DFT results

Q: What does PET-OMat-S (machine-learned potential) give for trigonal In6AsSb5 (P3m1, trigonal)?
A: The energy of formation is -0.12 eV/atom.

Task: estimate the PBE+D3 result for Al5P3As2 (I-4m2) (remark: doubtful: it includes the strain energy of another functional's geometry).
Answer: energy of formation -0.57 eV/atom

Q: What does PET-MAD-S 1.6+D3(BJ) (machine-learned potential) give for AsPN2Cl4 (Cm)?
A: The energy of formation is -0.48 eV/atom.

Q: What does DFT (PBE) give for monoclinic TaPb2LaO6 (C2/m, monoclinic) (remark: doubtful: it includes the strain energy of another functional's geometry)?
A: The energy of formation is -2.28 eV/atom.